orthorhombic MgHfTiZnAl$_{4}$ in Pmm2, spin-orbit: if heavy by the bands' velocities (r2SCAN, with PBEsol's spin-orbit correction) => unscreened plasma frequency (r2SCAN, spin-orbit corrected where applicable) 4.57 eV
trigonal HfNb$_{2}$C$_{3}$ in P$\bar{3}$m1, spin-orbit: if heavy by the bands' velocities (r2SCAN, with PBEsol's spin-orbit correction) => unscreened plasma frequency (r2SCAN, spin-orbit corrected where applicable) 5.32 eV
hexagonal PtTe in P6$_{3}$mc, spin-orbit: if heavy by the bands' velocities (r2SCAN, with PBEsol's spin-orbit correction) => unscreened plasma frequency (r2SCAN, spin-orbit corrected where applicable) 4.15 eV
trigonal Ca$_{2}$Lu$_{3}$N$_{4}$ in P$\bar{3}$m1 by the bands' velocities (r2SCAN, with PBEsol's spin-orbit correction) => unscreened plasma frequency (r2SCAN, spin-orbit corrected where applicable) 1.98 eV
tetragonal In$_{2}$SbTe in P4/mmm, spin-orbit: if heavy by the bands' velocities (r2SCAN, with PBEsol's spin-orbit correction) => unscreened plasma frequency (r2SCAN, spin-orbit corrected where applicable) 5.81 eV
cubic Sc$_{4}$Rh$_{3}$Ir in Im$\bar{3}$m, spin-orbit: if heavy by the bands' velocities (r2SCAN, with PBEsol's spin-orbit correction) => unscreened plasma frequency (r2SCAN, spin-orbit corrected where applicable) 3.76 eV
tetragonal Ca$_{2}$Pd$_{2}$Pt$_{2}$P$_{3}$ in I$\bar{4}$m2 by the bands' velocities (r2SCAN, with PBEsol's spin-orbit correction) => unscreened plasma frequency (r2SCAN, spin-orbit corrected where applicable) 3.24 eV
cubic rhenium(VI) oxide by the bands' velocities (r2SCAN, with PBEsol's spin-orbit correction) => unscreened plasma frequency (r2SCAN, spin-orbit corrected where applicable) 5.70 eV
cubic Li$_{2}$PdSn in F$\bar{4}$3m, spin-orbit: if heavy by the bands' velocities (r2SCAN, with PBEsol's spin-orbit correction) => unscreened plasma frequency (r2SCAN, spin-orbit corrected where applicable) 7.27 eV
tetragonal Sc$_{5}$Bi$_{4}$Te in I4/m by the bands' velocities (r2SCAN, with PBEsol's spin-orbit correction) => unscreened plasma frequency (r2SCAN, spin-orbit corrected where applicable) 2.94 eV
tetragonal Mg$_{4}$Ta$_{3}$Au$_{5}$ in P4/mmm, spin-orbit: if heavy by the bands' velocities (r2SCAN, with PBEsol's spin-orbit correction) => unscreened plasma frequency (r2SCAN, spin-orbit corrected where applicable) 5.13 eV
tetragonal TaMo$_{2}$N in P4/nmm, spin-orbit: if heavy by the bands' velocities (r2SCAN, with PBEsol's spin-orbit correction) => unscreened plasma frequency (r2SCAN, spin-orbit corrected where applicable) 4.87 eV
tetragonal TaNbZn$_{4}$Ga$_{2}$ in P4/mmm, spin-orbit: if heavy by the bands' velocities (r2SCAN, with PBEsol's spin-orbit correction) => unscreened plasma frequency (r2SCAN, spin-orbit corrected where applicable) 5.10 eV
Sc7As5Te2 in R-3m, spin-orbit: if heavy by the bands' velocities (r2SCAN, with PBEsol's spin-orbit correction) => unscreened plasma frequency (r2SCAN, spin-orbit corrected where applicable) 2.71 eV
rhombohedral HfZrC$_{2}$ in R$\bar{3}$m, spin-orbit: if heavy by the bands' velocities (r2SCAN, with PBEsol's spin-orbit correction) => unscreened plasma frequency (r2SCAN, spin-orbit corrected where applicable) 3.29 eV